With RPBE, we obtain for Cu(100)-supported Au6 cluster (unreacted with the surface) (remark: the same calculation in r2SCAN+rVV10 missed its lab check; a larger cell may hold a lower, longer shape) an energy of the heaped or upright form less the flat-lying form of 0.62 eV. Calculations on an adsorbed ruthenium cluster of 2 atoms on single-layer MoSe<sub>2</sub> (unreacted with the surface) with r²SCAN+rVV10 (remark: this method missed its lab check; rests on an intact structure that is metastable against reacting with the surface; the flat form isn't level) yield an energy of the heaped or upright form less the flat-lying form of 0.49 eV. With PBEsol, we obtain for Cu_4 on TiN(111) whose next N layer is fully replaced by O (unreacted with the surface) (remark: the same calculation in r2SCAN+rVV10 missed its lab check; an idealized termination) an energy of the heaped or upright form less the flat-lying form of -0.50 eV. Calculations on a 5-atom Rh cluster on α-cristobalite SiO2(101) with 4.9 single silanols per nm² (unreacted with the surface) with r²SCAN+rVV10 (remark: this method missed its lab check; may include a change of the surface itself; rests on an intact structure that is metastable against reacting with the surface) yield an energy of the heaped or upright form less the flat-lying form of -1.03 eV. Calculations on a 3-atom Sn cluster on the bare GaN(10-10) surface (unreacted with the surface) with rev-vdW-DF2 (remark: the same calculation in r2SCAN+rVV10 missed its lab check) yield an energy of the heaped or upright form less the flat-lying form of 1.37 eV. Calculations on a 5-atom Mo cluster on the bare AlN(10-10) surface (unreacted with the surface) with r²SCAN+rVV10 (remark: this method missed its lab check; a larger cell may hold a lower, longer shape) yield an energy of the heaped or upright form less the flat-lying form of 1.16 eV. With HSE06+D3(BJ)//r²SCAN+rVV10, we obtain for a 4-atom Au cluster on bare monoclinic HfO2(-111) (unreacted with the surface) (remark: the same calculation in r2SCAN+rVV10 missed its lab check; the flat form isn't level) an energy of the heaped or upright form less the flat-lying form of 0.02 eV. Calculations on Ru_3 cluster on β-Si<sub>3</sub>N<sub>4</sub>(10-10) with 4.5 NH<sub>2</sub> and 4.5 NH groups per nm² (unreacted with the surface) with rev-vdW-DF2 (remark: the same calculation in r2SCAN+rVV10 missed its lab check; may include a change of the surface itself; rests on an intact structure that is metastable against reacting with the surface) yield an energy of the heaped or upright form less the flat-lying form of 0.04 eV. Calculations on a 6-atom Rh cluster on the bare NiAl(110) surface (unreacted with the surface) with RPBE (remark: the same calculation in r2SCAN+rVV10 missed its lab check; a larger cell may hold a lower, longer shape) yield an energy of the heaped or upright form less the flat-lying form of 0.96 eV. With RPBE, we obtain for W(110)-supported Rh5 cluster (unreacted with the surface) (remark: the same calculation in r2SCAN+rVV10 missed its lab check) an energy of the heaped or upright form less the flat-lying form of 3.19 eV. With RPBE, we obtain for Ir(111)-supported W5 cluster (unreacted with the surface) (remark: the same calculation in r2SCAN+rVV10 missed its lab check) an energy of the heaped or upright form less the flat-lying form of 0.88 eV. With r²SCAN+rVV10, we obtain for graphene-supported Au_4 cluster (unreacted with the surface) (remark: this method missed its lab check) an energy of the heaped or upright form less the flat-lying form of -0.48 eV. Calculations on Mo(110)-supported Ag6 cluster (unreacted with the surface) with r²SCAN+rVV10 (remark: this method missed its lab check) yield an energy of the heaped or upright form less the flat-lying form of 0.97 eV. Calculations on an adsorbed copper cluster of 5 atoms on single-layer WS<sub>2</sub> (unreacted with the surface) with rev-vdW-DF2 (remark: the same calculation in r2SCAN+rVV10 missed its lab check; the flat form isn't level) yield an energy of the heaped or upright form less the flat-lying form of -0.06 eV. With PBEsol, we obtain for Co_3/CH<sub>3</sub>–Si(111) (one CH<sub>3</sub> on each top-layer Si atom) (unreacted with the surface) (remark: the same calculation in r2SCAN+rVV10 missed its lab check; may include a change of the surface itself; an atom lies within the surface; the flat form isn't level) an energy of the heaped or upright form less the flat-lying form of 2.28 eV. Calculations on a 4-atom Al cluster on Ru(0001), with a full layer of H in fcc hollows (unreacted with the surface) with PBEsol (remark: the same calculation in r2SCAN+rVV10 missed its lab check; a larger cell may hold a lower, longer shape; rests on an intact structure that is metastable against reacting with the surface) yield an energy of the heaped or upright form less the flat-lying form of 0.47 eV. With PBEsol, we obtain for an adsorbed copper cluster of 2 atoms on single-layer MoTe<sub>2</sub> (unreacted with the surface) (remark: the same calculation in r2SCAN+rVV10 missed its lab check) an energy of the heaped or upright form less the flat-lying form of 0.14 eV. Calculations on Ir6 cluster adsorbed on clean alpha-MoO<sub>3</sub>(010) (unreacted with the surface) with PBEsol (remark: the same calculation in r2SCAN+rVV10 missed its lab check; the flat form isn't level) yield an energy of the heaped or upright form less the flat-lying form of -0.01 eV. With rev-vdW-DF2, we obtain for a 4-atom Ni cluster on monolayer h-BN (unreacted with the surface) (remark: the same calculation in r2SCAN+rVV10 missed its lab check) an energy of the heaped or upright form less the flat-lying form of -1.38 eV. Calculations on Co(0001)-supported Ir4 cluster (unreacted with the surface) with RPBE (remark: the same calculation in r2SCAN+rVV10 missed its lab check; a larger cell may hold a lower, longer shape; rests on an intact structure that is metastable against reacting with the surface) yield an energy of the heaped or upright form less the flat-lying form of 1.30 eV. With HSE06+D3(BJ)//r²SCAN+rVV10, we obtain for an adsorbed cobalt cluster of 4 atoms on single-layer WSe<sub>2</sub> (unreacted with the surface) (remark: the same calculation in r2SCAN+rVV10 missed its lab check; rests on an intact structure that is metastable against reacting with the surface; the program warned about an electronic state; the flat form isn't level) an energy of the heaped or upright form less the flat-lying form of -0.06 eV. With r²SCAN+rVV10, we obtain for an adsorbed iridium cluster of 4 atoms on single-layer MoS<sub>2</sub> (unreacted with the surface) (remark: this method missed its lab check) an energy of the heaped or upright form less the flat-lying form of -0.87 eV. Calculations on a 4-atom W cluster on fluorinated α-Al2O3(0001), with 15.3 bridging F per nm² (unreacted with the surface) with HSE06+D3(BJ)//r²SCAN+rVV10 (remark: the same calculation in r2SCAN+rVV10 missed its lab check; the flat form isn't level) yield an energy of the heaped or upright form less the flat-lying form of -0.22 eV. Calculations on a 5-atom Mo cluster on the bare TiC(100) surface (unreacted with the surface) with PBEsol (remark: the same calculation in r2SCAN+rVV10 missed its lab check) yield an energy of the heaped or upright form less the flat-lying form of -0.23 eV.